Within PBEsol, Ru6 adsorbed on NH2-terminated α-cristobalite SiO2(101) with 4.9 groups per nm² (lowest-energy geometry found, no chemical reaction with the support) (remark: the same calculation in r2SCAN+rVV10 missed its lab check; may include a change of the surface itself; rests on an intact structure that is metastable against reacting with the surface; the surface is metastable, as it has a lower form) is found to have an energy cost of dividing into two surface-bound clusters with 3 and 3 atoms of 6.89 eV.